With PBEsol+DMFT, we obtain for CrNi3 in P63/mmc, No. 194 (remark: not the ground state) a largest long-lived d-shell local moment in the paramagnetic state of 2.105 μB and a largest instantaneous d-shell moment m_inst of 2.832 μB.

Calculations on Mg4CdHgSn2Se8 in Pm, No. 6 with HSE12 yield a calculated band gap of 1.98 eV.